- Mg<sub>3</sub>AgSb<sub>3</sub> (P4/nmm): r²SCAN+rVV10 mean atomic volume 25 Å³/atom
- BeMoO<sub>4</sub> (I-4): r²SCAN mean atomic volume 19 Å³/atom
- NiTiTe<sub>4</sub> (P2/m): r²SCAN+rVV10 mean atomic volume 26 Å³/atom
- ZrTi<sub>2</sub>N<sub>4</sub> (Pnma): r²SCAN mean atomic volume 11 Å³/atom